Simulation summary

At the PBE level, V3Al (Fm-3m) (element: N) shows an average binding energy of interstitial N of 2.22 eV per atom, a volume expansion upon N insertion of 6.0 %, a decomposition energy after filling with nitrogen (negative if stable) of 126 meV atom⁻¹, an abs(ΔV)/number of N atoms inserted of 3.4 Å^3 and an average binding energy of inserted N of 2.22 eV.